Calculated properties

Compound, Case, Method, Remark, Result
vacuum-separated Hf0.5Zr0.5O2 (010) slab containing 6 cation planes and constructed from the non-centrosymmetric orthorhombic structure (space group Pca2_1), "polar axis c, Hf and Zr in alternate planes, with 2 × (O added as a peroxide) on each face per 27 Å² cell", one-shot HSE06 on r2SCAN+rVV10 orbitals and geometries, not checked against measurements; the k-mesh can miss a band edge, ionisation energy I measured to the upper of the slab's two vacuum levels 8.77 eV; surface ionization potential on the side where the vacuum level lies lower 7.60 eV; electron affinity of the surface with the higher vacuum level 4.46 eV; EA (lower-vacuum-level face) 3.30 eV
a free-standing (111) film of 6 cation layers cut from polar orthorhombic (Pca21) ZrO2, "polar axis c, with 1 × (OH⁻ added on the positive face and H⁺ added on the negative face), doped with 1 Ti for Zr per 46 Å² cell, dopants in the middle layers", r2SCAN+rVV10, not checked against measurements; sensitive to the arrangement of H; the k-mesh can miss a band edge, ionisation energy of the positively polarised face 6.54 eV; ionization potential of the negatively polarized surface 6.09 eV; electron affinity of the positive polar surface 3.44 eV; electron affinity of the negative polar surface 2.99 eV; calculated VBM–CBM gap (counting any surface states) 3.1 eV
isolated slab with 6 metal-atom layers built from bulk P42/nmc HfO2 in the (101) orientation, "indexed on a 3.6 × 3.6 × 5.2 Å cell, with 2 H2O taken up on each face, doped with 1 Al for Hf and 1 interstitial H per 45 Å² cell, dopants in the second cation layer at the face with the lower vacuum level before doping", one-shot HSE06 on r2SCAN+rVV10 orbitals and geometries, not checked against measurements; the doped film is only metastable; sensitive to the arrangement of H; the k-mesh can miss a band edge, "IP (face with the higher vacuum level prior to doping) 7.71 eV; ionization potential, face with the lower vacuum level before doping 7.78 eV; electron affinity on the side that had the higher vacuum level in the undoped film 1.68 eV; χ at the face whose vacuum level was lower before doping 1.76 eV; calculated VBM–CBM gap (counting any surface states) 6.0 eV"
"free-standing ZrO2 slab (parent phase: monoclinic P21/c, orientation: (-111), cation layers: 6)", "bare, doped with 2 Nd for Zr and 1 O vacancy per 44 Å² cell, dopants in the middle layers", one-shot HSE06 on r2SCAN+rVV10 orbitals and geometries, not checked against measurements; the k-mesh can miss a band edge; 4f levels left out, ionisation energy I measured to the upper of the slab's two vacuum levels 7.57 eV; surface ionization potential on the side where the vacuum level lies lower 7.29 eV; electron affinity of the surface with the higher vacuum level 2.82 eV; EA (lower-vacuum-level face) 2.53 eV; calculated VBM–CBM gap (counting any surface states) 4.8 eV
free-standing wurtzite (P6_3mc) AlN(0001) slab with 7 cation layers, "2×2 cell, with 3 × (OH⁻ added on the positive face and H⁺ added on the negative face), doped with 1 In for Al per 33 Å² cell, dopants in the outermost cation layer at the polarization's positive face", r2SCAN+rVV10, not checked against measurements; sensitive to the arrangement of H; the k-mesh can miss a band edge, ionisation energy of the positively polarised face 4.64 eV; ionization potential of the negatively polarized surface 2.70 eV; electron affinity of the positive polar surface 2.72 eV; electron affinity of the negative polar surface 0.78 eV; calculated VBM–CBM gap (counting any surface states) 1.9 eV
"free-standing Hf0.5Zr0.5O2 slab (parent phase: monoclinic P21/c, orientation: (-111), cation layers: 6)", "Hf and Zr in alternate planes, with 2 H2O taken up on each face, doped with 2 Gd for Hf and 1 O vacancy per 44 Å² cell, dopants in the second cation layer at the face with the higher vacuum level before doping", r2SCAN+rVV10, not checked against measurements; sensitive to the arrangement of H; the k-mesh can miss a band edge; 4f levels left out, "IP (face with the higher vacuum level prior to doping) 6.15 eV; ionization potential, face with the lower vacuum level before doping 6.54 eV; electron affinity on the side that had the higher vacuum level in the undoped film 1.81 eV; χ at the face whose vacuum level was lower before doping 2.20 eV; calculated VBM–CBM gap (counting any surface states) 4.3 eV"
6-cation-layer unsupported (101) slab of anatase TiO2 (space group I41/amd), "2×1 cell, bare, doped with 1 Al for Ti and 1 interstitial H per 39 Å² cell, dopants in the middle layers", one-shot HSE06 on r2SCAN+rVV10 orbitals and geometries, not checked against measurements; the k-mesh can miss a band edge, ionisation energy I (mean of top and bottom faces) 8.39 eV
"free-standing Hf0.5Zr0.5O2 slab (parent phase: monoclinic P21/c, orientation: (-111), cation layers: 6)", "Hf and Zr in alternate planes, bare, doped with 1 Mg for Hf and 1 O vacancy per 44 Å² cell, dopants in the middle layers", r2SCAN+rVV10, not checked against measurements; the k-mesh can miss a band edge, ionisation energy I measured to the upper of the slab's two vacuum levels 6.83 eV; surface ionization potential on the side where the vacuum level lies lower 6.66 eV; electron affinity of the surface with the higher vacuum level 3.30 eV; EA (lower-vacuum-level face) 3.12 eV; calculated VBM–CBM gap (counting any surface states) 3.5 eV
a free-standing (100) film of 6 cation layers cut from polar orthorhombic (Pca21) Hf0.5Zr0.5O2, "polar axis c, Hf and Zr in alternate planes, 1×2 cell, bare, doped with 2 Sm for Hf and 1 O vacancy per 51 Å² cell, dopants in the second cation layer at the face with the lower vacuum level before doping", one-shot HSE06 on r2SCAN+rVV10 orbitals and geometries, not checked against measurements; the k-mesh can miss a band edge; 4f levels left out, "IP (face with the higher vacuum level prior to doping) 8.36 eV; ionization potential, face with the lower vacuum level before doping 7.63 eV; electron affinity on the side that had the higher vacuum level in the undoped film 3.67 eV; χ at the face whose vacuum level was lower before doping 2.94 eV; calculated VBM–CBM gap (counting any surface states) 4.7 eV"
unsupported (110) slab of rutile TiO2 (space group P42/mnm) containing 6 cation layers, "2×1 cell, bare, doped with 2 Lu for Ti and 1 O vacancy per 38 Å² cell, dopants in the outermost cation layer", one-shot HSE06 on r2SCAN+rVV10 orbitals and geometries, not checked against measurements; the k-mesh can miss a band edge; 4f levels left out, depth of the valence band maximum below the vacuum level of the face near the dopants 7.74 eV; ionization potential on the side away from the dopants 8.28 eV
6-cation-layer (0001) free-standing slab of La2O3 in the hexagonal P-3m1 phase, "indexed on a 3.9 × 3.9 × 6.1 Å cell, 2×2 cell, bare", one-shot HSE06 on r2SCAN+rVV10 orbitals and geometries, not checked against measurements; the k-mesh can miss a band edge, ionisation energy I (mean of top and bottom faces) 6.44 eV; mean of the top- and bottom-surface EAs 0.96 eV; calculated VBM–CBM gap (counting any surface states) 5.5 eV
free-standing wurtzite (P6_3mc) ZnO(0001) slab with 7 cation layers, "2×2 cell, with 2 × (OH⁻ added on the positive face and H⁺ added on the negative face), doped with 1 In for Zn and 1 N for O per 36 Å² cell, dopants in the outermost cation layer at the polarization's positive face", one-shot HSE06 on r2SCAN+rVV10 orbitals and geometries, not checked against measurements; sensitive to the arrangement of H; the k-mesh can miss a band edge, ionisation energy of the positively polarised face 6.35 eV; ionization potential of the negatively polarized surface 5.40 eV; electron affinity of the positive polar surface 4.10 eV; electron affinity of the negative polar surface 3.16 eV; calculated VBM–CBM gap (counting any surface states) 2.2 eV
vacuum-separated ZrO2 (001) slab containing 6 cation planes and constructed from the antipolar orthorhombic structure (space group Pbca), "indexed on a 10.1 × 5.3 × 5.1 Å cell, bare, doped with 1 Sr for Zr and 1 O vacancy per 53 Å² cell, dopants in the second cation layer", r2SCAN+rVV10, not checked against measurements; includes a lasting rearrangement of the host; the k-mesh can miss a band edge, depth of the valence band maximum below the vacuum level of the face near the dopants 8.31 eV; ionization potential on the side away from the dopants 6.36 eV; surface electron affinity on the side of the slab closer to the dopants 5.07 eV; EA (far face) 3.12 eV; calculated VBM–CBM gap (counting any surface states) 3.2 eV
unsupported (110) slab of rutile SnO2 (space group P42/mnm) containing 6 cation layers, "2×1 cell, bare", one-shot HSE06 on r2SCAN+rVV10 orbitals and geometries, this method missed its lab check; the k-mesh can miss a band edge, bulk-referenced ionization potential (average of the two surfaces) 9.14 eV
"unsupported ultrathin film of alpha-phase Al2O3 (corundum, R-3c) consisting of 8 cation layers parallel to (01-12)", "indexed on a 4.8 × 4.8 × 13.0 Å cell, with 1 × (O replaced by 2 Cl) on each face per 24 Å² cell", one-shot HSE06 on r2SCAN+rVV10 orbitals and geometries, this method missed its lab check; the k-mesh can miss a band edge, bulk-referenced ionization potential (average of the two surfaces) 9.91 eV
"P42/mnm bct AlN (100) film, free-standing, 6 cation layers", "indexed on a 5.3 × 5.3 × 3.1 Å cell, 2×1 cell, with 2 HF taken up on each face per 33 Å² cell", one-shot HSE06 on r2SCAN+rVV10 orbitals and geometries, this method missed its lab check; sensitive to the arrangement of H; the k-mesh can miss a band edge, bulk-referenced ionization potential (average of the two surfaces) 9.10 eV
a free-standing (100) film of 6 cation layers cut from polar orthorhombic (Pca21) Hf0.5Zr0.5O2, "polar axis c, Hf and Zr in alternate planes, 1×2 cell, bare, doped with 2 Nd for Hf and 1 O vacancy per 51 Å² cell, dopants in the outermost cation layer at the face with the lower vacuum level before doping", r2SCAN+rVV10, not checked against measurements; the doped film is only metastable; the k-mesh can miss a band edge; 4f levels left out, "IP (face with the higher vacuum level prior to doping) 7.59 eV; ionization potential, face with the lower vacuum level before doping 5.70 eV; electron affinity on the side that had the higher vacuum level in the undoped film 3.93 eV; χ at the face whose vacuum level was lower before doping 2.05 eV; calculated VBM–CBM gap (counting any surface states) 3.6 eV"